crystal; space group; case; method; ballistic conductance per area (across the (111) plane) [×10¹⁵ S/m²]
BaPtIn2; Cmcm; r2SCAN structure, axes a < c < b; HSE; 0.334